formula & symmetry & theory & result \\
\hline
Ba in a 10 nm thick Ga18In18N36 layer & - & VASP (PBE) & level above the valence edge 0.7397 eV; log10 of the SRH lifetime -3.80 s; log10 of the internal quantum efficiency at 10 A/cm² 1.90 % \\
monoclinic Ba2Sb2O5 & P2_1/c, monoclinic & r2SCAN+rVV10 & magnetic moment 0.00 μB per atom \\